Simulation summary

DFT-r2SCAN run on La₆AgAl (space group I4/mmm) finished: shortest La–Ag bond length = 3.30 angstrom, shortest La–Al bond length = 3.30 angstrom, d_NN(La–La) = 3.34 angstrom
r2SCAN+rVV10 run on Ba3P2 (space group I-42d) finished: density of states effective mass for electrons = 0.73 m0, CB effective density of states at 300 K = 1.6e+19 cm⁻³, energy offset of the second conduction band from the first = 0.32 eV, hole effective mass = 1.0 m0, hole density-of-states effective mass = 1.4 m0, effective density of states in the valence band at 300 K = 4.2e+19 cm⁻³
DFT-r2SCAN run on Sc₆Mn₂Sn (space group Immm) finished: cell volume per atom = 21.8 Å3/atom
DFT-r2SCAN run on ordered Hf₂.₅Zr₀.₅Ru₂ (space group P4/mmm) finished: cell volume per atom = 17.9 Å3/atom